PBE gives orthorhombic F₂Ge (#19) (remark: doubtful: it includes the strain energy of another functional's geometry) an energy relative to the Pnma structure of -11.59 meV/atom.